the study of doping limits (r2SCAN, against HSE06's band edges) gives BiGaO<sub>4</sub> (space group P2/c) a p-type Fermi level limit above E<sub>v</sub> of 1.45 eV and an n-type doping limit below the conduction band minimum of -1.61 eV.
the study of doping limits (r2SCAN, against HSE06's band edges) predicts that Ba<sub>2</sub>HfTiO<sub>6</sub> (space group Fm-3m) has a p-type Fermi level limit above E<sub>v</sub> of 0.85 eV and an n-type doping limit below the conduction band minimum of -0.56 eV.
the study of doping limits (r2SCAN, against HSE06's band edges) predicts that Ba<sub>2</sub>NbO(PO<sub>4</sub>)<sub>2</sub>F (space group P2<sub>1</sub>) has a p-type Fermi level limit above E<sub>v</sub> of 1.69 eV.
the study of doping limits (r2SCAN+rVV10, against HSE06's band edges) gives CdSc2S4 (space group Fd-3m) a p-type Fermi level limit above E<sub>v</sub> of 0.15 eV and an n-type doping limit below the conduction band minimum of -0.60 eV.
the study of doping limits (r2SCAN, against HSE06's band edges) gives ZnGaPS (space group Pmn2<sub>1</sub>) a p-type Fermi level limit above E<sub>v</sub> of 0.19 eV and an n-type doping limit below the conduction band minimum of 0.73 eV.
the study of doping limits (r2SCAN+rVV10, against HSE06's band edges) gives Ca4BiBr5 (space group C2/m) a p-type Fermi level limit above E<sub>v</sub> of -0.28 eV.
the study of doping limits (r2SCAN+rVV10, against HSE06's band edges) gives ZnGa<sub>2</sub>GeN<sub>4</sub> (space group Pmn2<sub>1</sub>) a p-type Fermi level limit above E<sub>v</sub> of 1.82 eV and an n-type doping limit below the conduction band minimum of 0.49 eV.
the study of doping limits (r2SCAN+rVV10, against HSE06's band edges) predicts that ScSiSe<sub>3</sub> (space group P-31m) has a p-type Fermi level limit above E<sub>v</sub> of 0.64 eV, an n-type doping limit below the conduction band minimum of -0.30 eV and a lower of the two doping limits, each measured into the gap from its band edge of -0.30 eV.
the study of doping limits (r2SCAN+rVV10, against HSE06's band edges) gives InTe (space group P6<sub>3</sub>/mmc) a p-type Fermi level limit above E<sub>v</sub> of -0.62 eV.
the study of doping limits (r2SCAN+rVV10, against HSE06's band edges) gives CdBe<sub>4</sub>Te<sub>5</sub> (space group I-4) a p-type Fermi level limit above E<sub>v</sub> of -0.71 eV and an n-type doping limit below the conduction band minimum of 0.90 eV.
the study of doping limits (r2SCAN+rVV10, against HSE06's band edges) gives KCu<sub>3</sub>S<sub>2</sub> (space group C2/m) a p-type Fermi level limit above E<sub>v</sub> of -0.70 eV and an n-type doping limit below the conduction band minimum of 0.97 eV.
the study of doping limits (r2SCAN, against HSE06's band edges) gives α-B (space group R-3m) a p-type Fermi level limit above E<sub>v</sub> of -1.08 eV, an n-type doping limit below the conduction band minimum of -0.36 eV and a lower of the two doping limits, each measured into the gap from its band edge of -1.08 eV.